Q: What does r2SCAN give for cubic IrPS (P2_13)?
A: The electron density of states mass is 0.57 m_e, the effective density of conduction states at 300 K is 1.1e+19 per cm³, the distance to the next conduction band is 0.70 eV, the hole mass is 0.66 m_e, the hole density of states mass is 3.3 m_e and the effective density of valence states at 300 K is 1.5e+20 per cm³.

Q: What does r2SCAN give for tetragonal Y5GaAl2 (I4/mcm)?
A: The volume is 26.8 Å³/atom.

Task: estimate the r2SCAN result for BaCu2Al3 (P6/mmm).
Answer: plasma frequency 4.85 eV, rms Fermi velocity 7.18 ×10⁵ m/s, resistivity times mean free path 15.9 ×10⁻¹⁶ Ω m², lowest plasma frequency 4.63 eV, highest plasma frequency 5.25 eV and resistivity times mean free path along best axis 14.3 ×10⁻¹⁶ Ω m²

Q: What does r2SCAN+rVV10 give for triclinic Cs3SnPSe7 (P-1)?
A: The electrons per atom (filled shells, Cs 5p) is 6.0, the band centre from the valence band top (filled shells, Cs 5p) is -7.71 eV, the electrons per atom (filled shells, Sn 5s) is 1.3, the band centre from the valence band top (filled shells, Sn 5s) is -7.72 eV, the electrons per atom (filled shells, Sn 5p) is 2.1 and the electrons per atom (filled shells, P 3p) is 3.0.

Task: estimate the r2SCAN result for monoclinic Pt2AuZn6 (C2/m).
Answer: bulk modulus 144 GPa

Task: estimate the r2SCAN result for Zr5BBi3 (P63/mcm).
Answer: formation energy -0.59 eV/atom

Task: estimate the r2SCAN+rVV10 result for antimony-121 Mössbauer spectra of monoclinic Tl3PuSb2Se6 (C2/m).
Answer: isomer shift against InSb (Sb) -7.85 mm/s, quadrupole coupling (Sb) 1.11 mm/s, field gradient Vzz (Sb) -2.52 ×10²¹ V/m² and field gradient's asymmetry (Sb) 0.16

Task: estimate the r2SCAN result for monoclinic La4RuPd2 (C2/m).
Answer: width of hyperbolic range 0.00 eV and mean interband ε2 from 800 to 2500 nm 36

Task: estimate the r2SCAN+rVV10 result for Tl2ReOCl5 (I4mm).
Answer: mean Bader basin volume (Tl) 29.1 Å³, mean Bader basin volume (Re) 12.2 Å³, mean Bader basin volume (O) 17.4 Å³ and mean Bader basin volume (Cl) 26.6 Å³

Q: What does r2SCAN+U give for rhombohedral cobalt hexafluorozirconate (R-3m)?
A: The electron density of states mass is 8.8 m_e, the effective density of conduction states at 300 K is 6.6e+20 per cm³, the distance to the next conduction band of its spin is 1.02 eV, the hole mass is 31 m_e, the hole density of states mass is 27 m_e and the effective density of valence states at 300 K is 3.6e+21 per cm³.

Task: estimate the r2SCAN result for hexagonal W2Fe3Co (P6_3/mmc).
Answer: quadrupole coupling size (Co) 51.9 MHz and highest NQR line (Co) 11.1 MHz

Task: estimate the r2SCAN+rVV10 result for tetragonal CuMn2InSe4 (I-42m).
Answer: gap slope with pressure 52.2 meV/GPa, calculated gap slope with log volume -3.08 eV, calculated least direct gap slope with log volume -3.12 eV, log moment slope with log volume 0.23 and hydrostatic bulk modulus 59.0 GPa

Task: estimate the r2SCAN+rVV10 result for monoclinic RbAuI2Cl2 (P2_1/c).
Answer: energy above hull 74 meV/atom, cohesive energy 2.54 eV/atom, density 4.37 g/cm³ and formation energy with spin-orbit coupling -0.851 eV/atom

Task: estimate the r2SCAN+rVV10 result for NaLi2IrCl8 (P-1).
Answer: electron mass (at 21° from [1−10]) 7.7 m_e, electron mass (at 12° from c) 13 m_e and electron mass (at 21° from [11−1]) 38 m_e

Task: estimate the r2SCAN+U result for triclinic Fe10O9F11 (P1).
Answer: volume 11.1 Å³/atom

Task: estimate the r2SCAN result for tetragonal ScCoRh2C (P4/mmm).
Answer: interband ε2 (3 eV) 17 and interband ε2 (5 eV) 7.6

Task: estimate the r2SCAN result for tetragonal Pd6SbTe2 (I4mm).
Answer: elastic constant (C11) 134 GPa, elastic constant (C12) 67.1 GPa, elastic constant (C13) 92.3 GPa, elastic constant (C33) 149 GPa, elastic constant (C44) 28.2 GPa and elastic constant (C66) 18.9 GPa

Task: estimate the r2SCAN+rVV10 shifted to the HSE06 gap result for Na3LiPa2Se6 (C2/m).
Answer: refractive index at long wavelengths 2.27, electronic permittivity 5.14, refractive index at 589 nm 2.41, birefringence at long wavelengths 0.121, birefringence at 589 nm 0.161 and onset of direct absorption at 1 per μm 2.25 eV

Q: What does r2SCAN shifted to the HSE06 gap give for trigonal Ce6ZnSi2S14 (P3)?
A: The refractive index at 589 nm (across c) is 2.43 and the refractive index at 589 nm (along c) is 2.44.

Task: estimate the HSE06 result for tetragonal Li3CuO3 (P4_2/mnm).
Answer: calculated band gap 2.93 eV
In the lab, Li3CuO3 (phase not stated) shows a band gap of 0.88 eV (298 K, n-type).

Q: What does r2SCAN give for hexagonal Na6CoS4 (P6_3mc)?
A: The nearest neighbours (Co–S) is 2.32 Å and the nearest neighbours (Na–S) is 2.74 Å.

Task: estimate the r2SCAN+U result for rhombohedral Ac2NiCoO6 (R-3).
Answer: volume 12.0 Å³/atom

Task: estimate the r2SCAN result for hexagonal Zr2PtAuAl2 (P-6m2).
Answer: volume 18.0 Å³/atom

Q: What does r2SCAN give for ErMn2Ge2 (I4/mmm) (remark: 4f moments left out)?
A: The log moment slope with log volume is 0.74 and the hydrostatic bulk modulus is 86.9 GPa.

Q: What does r2SCAN give for rhombohedral LiBi(CO3)2 (R-3)?
A: The electrons per atom (filled shells, Bi 6s) is 1.9, the band centre from the valence band top (filled shells, Bi 6s) is -8.50 eV, the electrons per atom (filled shells, Bi 6p) is 1.2, the band centre from the valence band top (filled shells, Bi 6p) is -4.68 eV, the electrons per atom (filled shells, C 2p) is 1.4 and the band centre from the valence band top (filled shells, C 2p) is -6.24 eV.

Task: estimate the r2SCAN+U result for cubic CeMn3Cr4O12 (Im-3).
Answer: energy above hull 13 meV/atom and density 5.75 g/cm³

Q: What does r2SCAN give for marcasite-type sodium superoxide?
A: The mean Bader basin volume (Na) is 8.3 Å³ and the mean Bader basin volume (O) is 15.6 Å³.

Q: What does r2SCAN give for cubic TiCoPtGa (F-43m)?
A: The magnetic moment is 0.50 μB/atom.

Task: estimate the r2SCAN+rVV10 shifted to the HSE06 gap result for monoclinic Sr3Si2As4 (C2/c).
Answer: calculated onset above band gap 0.39 eV, onset of direct absorption at 10 per μm 2.27 eV, direct absorption at 589 nm 6.6 per μm and efficiency of an ideal solar cell 0.5 μm thick by direct absorption 19.0 %

Task: estimate the r2SCAN+rVV10 result for monoclinic C15H11ClO2 (P2_1).
Answer: hole mass (along a) 3.8 m_e and hole mass (along b) 9.7 m_e

Task: estimate the r2SCAN result for orthorhombic YFe10Si2 (Immm).
Answer: electrons per atom (filled shells, Y 4d) 2.4, band centre from the Fermi level (filled shells, Y 4d) -2.62 eV, electrons per atom (filled shells, Fe 3d) 6.8, band centre from the Fermi level (filled shells, Fe 3d) -2.54 eV, electrons per atom (filled shells, Si 3p) 3.3 and band centre from the Fermi level (filled shells, Si 3p) -4.18 eV

Task: estimate the r2SCAN result for orthorhombic NiPdCu2 (Pmmn).
Answer: mean Bader basin volume (Ni) 11.2 Å³, mean Bader basin volume (Pd) 15.4 Å³ and mean Bader basin volume (Cu) 11.1 Å³